| Crystal | Symmetry | Case | Method | Remark | Result | measured |
|---|---|---|---|---|---|---|
| HfTiMnRh | P4mm, tetragonal | - | GGA-PBEsol | - | near-Fermi-level density of states (DOS, window half-width ≈ 0.2 eV) 0.265 states/eV per atom; mean Fermi speed 3.790 10⁵ m/s; VRH shear modulus G 80.08 GPa; E_VRH 211.8 GPa; elastic stiffness c11 349.1 GPa; elastic stiffness c12 108.4 GPa | - |
| CaCdBr2 | R-3m, rhombohedral | - | LDA | doubtful: it includes the strain energy of another functional's geometry | formation energy per atom -1.47 eV atom⁻¹ | - |
| ZnS | P3m1, trigonal | shear strain of +5.4% between the [0001] and [1-100] directions | GGA-PBEsol | - | total (electronic + ionic) dielectric constant 9.0 | unstrained ZnS (phase not stated): static permittivity = 8.3 (bulk value) |
| Ag2CdSiS4 | I-42m | - | HISS | - | direction-averaged hole mass mh (harmonic mean) 0.957 m_0; VRH shear modulus G 20.29 GPa; E_VRH 55.04 GPa; elastic stiffness c11 82.86 GPa; elastic stiffness c12 57.05 GPa; elastic stiffness c13 53.04 GPa | - |
| MgSn2S2Se | Immm, orthorhombic | - | r²SCAN | - | cell volume per atom 23.4 Å³/atom | - |
| BaLaCu4 | P6/mmm, hexagonal | same cell size and shape as BaLaZn4 | r²SCAN | - | calculated bandgap 0.00 eV | - |
| In3Ga3Sb2P4 | Cm, monoclinic | - | PET-OMat-S+D3(BJ) (machine-learned potential) | - | formation energy per atom -0.16 eV atom⁻¹ | - |
| CoPt4 | I4/m, tetragonal | - | GGA-PBEsol | - | magnetization M 0.57 μB per atom | - |
| TeN2 | Fd-3m, cubic | same cell size and shape as WN2 | HSE | without LO-TO splitting | maximum zone-center phonon frequency (no LO-TO splitting) 1223 cm⁻¹ | - |
| AuCNS | Pnnm, orthorhombic | - | GGA-PBEsol | - | formation energy per atom 0.44 eV atom⁻¹ | - |
| In3GaTeS3 | Pm | - | PET-MAD-S 1.6 (machine-learned potential) | - | cell volume per atom 26.0 Å³/atom | - |
| CsLaTe2 | R3m, rhombohedral | - | HSE | - | cell volume per atom 43.8 Å³/atom | - |